Computed values

La2Rh3Ga in R-3m, (11-23) surface by r²SCAN -> work function Φ 3.12 eV
Sr4Nb5O15 in C2/m, (100) surface by r²SCAN -> work function Φ 2.90 eV
CaIn$_{2}$ in P6$_{3}$/mmc, (11$\bar{2}$0) surface plane by r²SCAN+rVV10 -> work function Φ 4.10 eV
La2Cu2Sn in P4/mbm, (201) surface by r²SCAN -> work function Φ 3.26 eV
TiAuAl$_{2}$ in P4/mmm, (212) surface plane by r²SCAN+rVV10 -> work function Φ 4.37 eV
Ag$_{5}$Au$_{2}$Al in Pbam, (201) surface plane by r²SCAN -> work function Φ 4.64 eV
Ti$_{2}$Te in Pnma, (101) surface plane by r²SCAN -> work function Φ 3.37 eV
Nb$_{2}$Co$_{3}$Ge in P6$_{3}$/mmc, (10$\bar{1}$0) surface plane, spin polarisation off by GGA-PBEsol -> work function Φ 4.82 eV
Hf$_{6}$C in P$\bar{3}$1m, (2$\bar{1}$$\bar{1}$1) surface plane by r²SCAN -> work function Φ 3.90 eV
ScZr$_{2}$Sb in P4$_{2}$/mmc, (212) surface plane by r²SCAN -> work function Φ 3.40 eV
ReOs3 in P63/mmc, (20-21) surface by r²SCAN -> work function Φ 5.21 eV
Gd$_{2}$Zn in I4/mmm, (110) surface plane by r²SCAN -> work function Φ 3.57 eV
Y$_{6}$GaTe$_{2}$S$_{3}$ in C2/m, (010) surface plane by r²SCAN+rVV10 -> work function Φ 2.99 eV
YGa$_{2}$ in P6/mmm, (11$\bar{2}$2) surface plane by r²SCAN+rVV10 -> work function Φ 4.08 eV
L21 Ru$_{2}$NbAl, (100) surface plane by r²SCAN -> work function Φ 3.60 eV
LaAl2Ge2 in P-3m1, (0001) surface by r²SCAN+rVV10 -> work function Φ 4.28 eV
Zr$_{5}$CuSn$_{3}$ in P6$_{3}$/mcm, (10$\bar{1}$2) surface plane by r²SCAN -> work function Φ 4.01 eV
Pt$_{5}$SiSb in P4/mmm, (102) surface plane by r²SCAN -> work function Φ 4.95 eV
Sc$_{12}$Ni$_{5}$Al in Immm, (111) surface plane, spin polarisation off by r²SCAN -> work function Φ 3.58 eV
ZrCuGe$_{2}$ in P4/nmm, (111) surface plane by r²SCAN -> work function Φ 4.39 eV
LiSc2Os in Fm-3m, (111) surface by r²SCAN+rVV10 -> work function Φ 2.93 eV
Mg$_{3}$In in P6$_{3}$/mmc, (20$\bar{2}$1) surface plane by r²SCAN+rVV10 -> work function Φ 3.85 eV
TiVAl$_{2}$ in P4/mmm, (110) surface plane by r²SCAN -> work function Φ 4.17 eV
Sc$_{3}$Ag$_{4}$Al$_{4}$ in Immm, (001) surface plane by DFT-LDA -> work function Φ 3.97 eV